First-principles data

With DFT (r2SCAN), we obtain for LaAu4Al8Si (#139) a main component Vzz of the EFG tensor at La of 10.9 ×10²¹ V/m², an electric field gradient asymmetry η at the lanthanum nucleus of 0.00, an abs(CQ) for La of 54.3 MHz, a highest La NQR frequency of 11.6 MHz, a main component Vzz of the EFG tensor at Si of -0.64 ×10²¹ V/m² and an electric field gradient asymmetry η at the silicon nucleus of 0.00.

With r2SCAN+rVV10, we obtain for SiCH2Cl3 (P21/c) a hull distance of 8 meV/atom, an E_coh per atom of 3.93 eV per atom and a volumetric mass density of 1.88 g/cc.